Simulation summary

- Au12Ag3Zn (space group P4/mmm), neutral vacancy on the silver sublattice (VAg) (site 1 of 2), 32-atom cell, from the pure elements: BEEF-vdW (remark: doubtful: it includes the strain energy of another functional's geometry) formation enthalpy 0.27 eV
- ZnTe2V2O10 (space group P-1), neutral vacancy on the oxygen sublattice (v_{O}) (site 1 of 5), 30-atom cell, from the pure elements: HSE06 (remark: doubtful: it includes the strain energy of another functional's geometry) formation enthalpy 2.16 eV
- Ta2W3S9Se (space group R3m), neutral vacancy on the sulfur sublattice (VS) (site 5 of 9), 45-atom cell, from the pure elements: optB88-vdW (remark: doubtful: it includes the strain energy of another functional's geometry) formation enthalpy 3.24 eV
- BaAu3Ga2 (space group P6/mmm), neutral vacancy on the gold sublattice (VAu), 36-atom cell, from the pure elements: r2SCAN+SOC (remark: doubtful: it includes the strain energy of another functional's geometry) formation enthalpy 0.71 eV